With rev-vdW-DF2, we obtain for the decomposition of surface-bound MoOF<sub>4</sub> to surface-bound MoF<sub>4</sub> and oxygen adatom on Mo(110) (remark: the barrier may be too low, as DFT didn't follow the whole path; it probably has a faster way to split) a Mo-O distance in the transition state (breaking bond) of 2.60 Å, a magnitude of the transition state's imaginary frequency (rigid slab) of 48 cm-1, a net Bader charge on the adsorbate in the transition state of -2.12 e and a zero-point correction to the forward barrier of -0.01 eV.
Calculations on the dissociation of adsorbed MoO<sub>2</sub> into adsorbed MoO and O on Mo/Si-terminated tetragonal MoSi<sub>2</sub>(110) with rev-vdW-DF2 yield a Mo-O distance in the transition state (breaking bond) of 3.11 Å, a magnitude of the transition state's imaginary frequency (rigid slab) of 190 cm-1, a net Bader charge on the adsorbate in the transition state of -1.81 e and a zero-point correction to the forward barrier of -0.02 eV.
With rev-vdW-DF2, we obtain for the reaction Mo(NH3)(OH)* → Mo(NH3)* + OH* on Mo/N-terminated β-Mo2N(001) a Mo-O distance in the transition state (breaking bond) of 3.04 Å, a magnitude of the transition state's imaginary frequency (rigid slab) of 100 cm-1, a net Bader charge on the adsorbate in the transition state of -0.32 e and a zero-point correction to the forward barrier of -0.04 eV.